Calculated properties

an O vacancy near the interface of SiO2 on Si3N4 (1.4 Å into the amorphous SiO2 from interface 2, at a site bonded to 2 Si) was studied in r²SCAN (remark: one site in one model; one charge is only metastable; the same calculation in HSE06 missed its lab check), where its trap energy E_T − E_V for the +2/+1 transition, with respect to the a-Si3N4 valence band equals -0.03 eV.